With DFT-r2SCAN, we obtain for AlNi6Fe5 in Immm a density of states within about 0.4 eV of the Fermi level of 0.584 states/eV per atom, a spin polarisation near the Fermi level of -48.34 % and a largest spin moment on one atom of 2.942 μB.
Calculations on VSb3Te8 in R-3m with vdW-DF2 yield a density of states within about 0.4 eV of the Fermi level of 0.842 states/eV per atom, a spin polarisation near the Fermi level of 9.26 % and a largest spin moment on one atom of 1.413 μB.
Calculations on Pt9MnHf2 in P4/mmm with AM05 yield a density of states within about 0.4 eV of the Fermi level of 0.536 states/eV per atom, a spin polarisation near the Fermi level of 21.37 % and a largest spin moment on one atom of 3.880 μB.
With DFT-HSE06, we obtain for Nb2MnS4Se2 in P3m1 (ferromagnetic configuration) a density of states within about 0.4 eV of the Fermi level of 0.274 states/eV per atom, a spin polarisation near the Fermi level of -22.95 % and a largest spin moment on one atom of 3.804 μB.
Calculations on Pd3Te8 in R-3 (+2.4% uniaxial strain along [0001]) with rSCAN yield a density of states within about 0.4 eV of the Fermi level of 0.515 states/eV per atom.
Calculations on W3NbSe7Te in P3m1 with TASK yield a density of states within about 0.4 eV of the Fermi level of 0.224 states/eV per atom.
Calculations on GaV4B in P4/mcc with BLYP yield a density of states within about 0.4 eV of the Fermi level of 0.691 states/eV per atom.
Calculations on Sc4CSeS2 in P-1 with DFT-PBEsol yield a density of states within about 0.4 eV of the Fermi level of 0.322 states/eV per atom.
Calculations on Rb2NaTa3Se9 in P-3m1 with AM05 yield a density of states within about 0.4 eV of the Fermi level of 0.385 states/eV per atom.
Calculations on ZrRuSi in Pnma with BEEF-vdW yield a density of states within about 0.4 eV of the Fermi level of 0.569 states/eV per atom.
Calculations on Zn4CuCaBaGe3 in P-4m2 (-3% biaxial strain parallel to (001)) with DFT-HSE06 yield a density of states within about 0.4 eV of the Fermi level of 0.242 states/eV per atom, an energy relative to the unstrained cell of 12.16 meV/atom and a mean in-plane stress, positive in tension of -3.545 GPa.
Calculations on Mo2ZrSnS8 in P2/m with rev-vdW-DF2 yield a density of states within about 0.4 eV of the Fermi level of 0.477 states/eV per atom.
With DFT-r2SCAN, we obtain for AuNi2Cu9 in P4/mmm (at the lattice parameters of Pd9Ni2Au) a density of states within about 0.4 eV of the Fermi level of 0.689 states/eV per atom.
With DFT (LDA), we obtain for VSnO4 in I41md (spins 90° spiral) a density of states within about 0.4 eV of the Fermi level of 0.424 states/eV per atom, a largest spin moment on one atom of 0.806 μB and an energy relative to the parallel start of 45.84 meV per V atom.
With DFT-r2SCAN, we obtain for Al5Co2 in P63/mmc (+1.6% (11-20) biaxial strain, out-of-plane dimension fixed) a density of states within about 0.4 eV of the Fermi level of 0.263 states/eV per atom, an energy relative to the unstrained cell of 6.866 meV/atom and a mean in-plane stress, positive in tension of 4.991 GPa.
With DFT (LDA), we obtain for Si8Ge3C3Sn2 in Pm (at 1.5 GPa) a density of states within about 0.4 eV of the Fermi level of 0.122 states/eV per atom.
Calculations on MnLa2KO5 in Immm (uud state) with DFT (LDA) yield a density of states within about 0.4 eV of the Fermi level of 0.371 states/eV per atom, a spin polarisation near the Fermi level of -7.24 % and a largest spin moment on one atom of 2.257 μB.
With DFT-r2SCAN, we obtain for Sc2Pt11AuIn2 in I4/mmm a density of states within about 0.4 eV of the Fermi level of 0.514 states/eV per atom.
Calculations on NbVO4 in Cmm2 (FM configuration) with DFT (LDA) yield a density of states within about 0.4 eV of the Fermi level of 0.582 states/eV per atom, a spin polarisation near the Fermi level of 62.16 % and a largest spin moment on one atom of 1.268 μB.
With MVS, we obtain for TaLiO2 in P3m1 (25% unlike-species pairs, P3m1 ordering) a density of states within about 0.4 eV of the Fermi level of 0.259 states/eV per atom.
Calculations on Ni2Co6SiGe3 in P3m1 with DFT-PBEsol yield a density of states within about 0.4 eV of the Fermi level of 0.990 states/eV per atom, a spin polarisation near the Fermi level of -1.26 % and a largest spin moment on one atom of 0.064 μB.
With DFT-PBEsol, we obtain for Cu2GaFeO4 in P-6m2 (+1.5% shear strain between [1-100] and [0001]) a density of states within about 0.4 eV of the Fermi level of 0.367 states/eV per atom, a spin polarisation near the Fermi level of -91.12 % and a largest spin moment on one atom of 0.922 μB.
Calculations on Si3C2Sn in P3m1 (at 12 GPa) with DFT-r2SCAN yield a density of states within about 0.4 eV of the Fermi level of 0.131 states/eV per atom.
Calculations on BiPd4Hf4Sb3 in Fmm2 with HSE06+D3(BJ) yield a density of states within about 0.4 eV of the Fermi level of 0.524 states/eV per atom.
Calculations on In3N2Sb in P31m with vdW-DF2 yield a density of states within about 0.4 eV of the Fermi level of 0.229 states/eV per atom.
Calculations on AlTaK2O6 in P4/mmm (67% unlike-species pairs, P4/mmm ordering) with PBEsol+SOC yield a density of states within about 0.4 eV of the Fermi level of 0.658 states/eV per atom and an energy relative to the Fm-3m order of 17.71 meV/atom.
Calculations on SnHg5Ca5Li in Imm2 (at the lattice parameters of LiCa5Zn5Sn) with HISS yield a density of states within about 0.4 eV of the Fermi level of 0.363 states/eV per atom.
With OFR2, we obtain for RhW2Ti3 in I4/mmm (56% unlike-species pairs, I4/mmm ordering) a density of states within about 0.4 eV of the Fermi level of 0.900 states/eV per atom.
Calculations on Co4Fe3Si in Cmmm with DFT-PBEsol yield a density of states within about 0.4 eV of the Fermi level of 0.881 states/eV per atom, a spin polarisation near the Fermi level of -54.57 %, a largest spin moment on one atom of 2.679 μB and an energy relative to the P4/mmm order of 19.44 meV/atom.
Calculations on Nb2Sn3Ge in Fdd2 (+1.2% uniaxial strain along [001]) with DFT-r2SCAN yield a density of states within about 0.4 eV of the Fermi level of 0.491 states/eV per atom, an energy relative to the unstrained cell of 1.388 meV/atom and a uniaxial stress, positive in tension of 1.416 GPa.
Calculations on MoV2CrN4 in P3m1 (9% unlike-species pairs, P3m1 ordering) with v2-sregTM yield a density of states within about 0.4 eV of the Fermi level of 0.481 states/eV per atom.
With DFT-HSE06, we obtain for Ag3AlS4 in Pmm2 a density of states within about 0.4 eV of the Fermi level of 0.484 states/eV per atom.